Formula  Case  Method  Remark  Fractional lattice constant change divided by dopant number density [Å³]  Calculated bandgap shift caused solely by the dopants' lattice strain [eV]
In2O3 (Ia-3) with Tl on 3.12% of the In sites (9.5×10²⁰ cm⁻³)  periodic array of neutral dopants, site beside 6 O, at the undoped r2SCAN lattice, site symmetry 2  DFT (r2SCAN)  not checked against measurements; another form is close in energy, and other methods may prefer it  1.45  -0.024